Simulation summary

| crystal | system | functional | remark | log10 of the uptake rate on Ru(0001) over that on fluorinated Si3N4 (150 °C) |
|---|---|---|---|---|
| bare Ru(0001) versus amorphous Si3N4 with 4.3 F and 4.3 NH per nm² | initial uptake of tricarbonyl(trimethylenemethane)ruthenium after the inhibitor aniline (100 Pa; a full layer wherever it stays), precursor partial pressure 10 Pa | transition-state theory on optB88-vdW//r2SCAN+rVV10 (no better than guessing on published processes) | r2SCAN+rVV10 missed its lab check on sticking probabilities; first steps on ideal surfaces, not a film's selectivity; one patch of a glass that a learned potential made; the slab has a lower form; this approach missed its lab check on selectivity; uptake on Ru(0001) may be too high; uptake on fluorinated Si3N4 may be too low | 12.7 |